We ran r2SCAN on an isolated N solute atom in monoclinic Ti$_{2}$NbC$_{2}$ (C2/c) and found that its enthalpy of solution of N substituting for C is -3.59 eV, its solution energy of N on the C site at saturation is 0.36 eV and its volume change per N atom substituting for C is -1.6 Å3.
When an isolated N solute atom in trigonal diniobium carbide (Nb$_{2}$C) (P$\bar{3}$m1) is calculated with r2SCAN, the enthalpy of solution of N substituting for C is -2.99 eV, the solution energy of N on the C site at saturation is 0.17 eV and the volume change per N atom substituting for C is -1.2 Å3.
When an isolated N solute atom in trigonal ZrAl$_{4}$C$_{4}$ (P$\bar{3}$m1) is calculated with PBEsol, the enthalpy of solution of N substituting for C is -3.41 eV, the solution energy of N on the C site at saturation is -0.64 eV and the volume change per N atom substituting for C is -3.4 Å3.
We ran r2SCAN on a dilute N solute in V2AlC MAX phase (P63/mmc) and found that its enthalpy of solution of N substituting for C is -2.82 eV, its solution energy of N on the C site at saturation is 0.02 eV and its volume change per N atom substituting for C is -1.6 Å3.
We ran LDA on an isolated N solute atom in B1 titanium carbide and found that its enthalpy of solution of N substituting for C is -3.68 eV, its solution energy of N on the C site at saturation is -0.10 eV and its volume change per N atom substituting for C is -1.2 Å3.
We ran r2SCAN on an isolated N solute atom in trigonal ordered Hf$_{0.5}$Zr$_{1.5}$C (P$\bar{3}$m1) and found that its enthalpy of solution of N substituting for C is -4.23 eV, its solution energy of N on the C site at saturation is 0.13 eV and its volume change per N atom substituting for C is -2.7 Å3.
When an isolated N solute atom in monoclinic Nb$_{5}$C$_{2}$ (C2/c) is calculated with LDA, the enthalpy of solution of N substituting for C is -3.86 eV, the solution energy of N on the C site at saturation is -0.26 eV and the volume change per N atom substituting for C is -1.7 Å3.
When an isolated N solute atom in orthorhombic HfTa$_{2}$C$_{2}$ (Immm) is calculated with r2SCAN, the enthalpy of solution of N substituting for C is -2.75 eV, the solution energy of N on the C site at saturation is 1.03 eV and the volume change per N atom substituting for C is -1.9 Å3.
When a dilute N solute in Hf5TaC4 (C2/m) is calculated with r2SCAN, the enthalpy of solution of N substituting for C is -3.77 eV, the solution energy of N on the C site at saturation is 0.15 eV and the volume change per N atom substituting for C is -2.0 Å3.
When an isolated N solute atom in rhombohedral Ta$_{3}$C (R$\bar{3}$m) is calculated with PBEsol, the enthalpy of solution of N substituting for C is -3.16 eV, the solution energy of N on the C site at saturation is 0.02 eV and the volume change per N atom substituting for C is -1.4 Å3.
We ran PBEsol on an isolated N solute atom in monoclinic Zr$_{2}$V$_{2}$C$_{3}$ (C2/m) and found that its enthalpy of solution of N substituting for C is -3.32 eV, its solution energy of N on the C site at saturation is 0.19 eV and its volume change per N atom substituting for C is -1.6 Å3.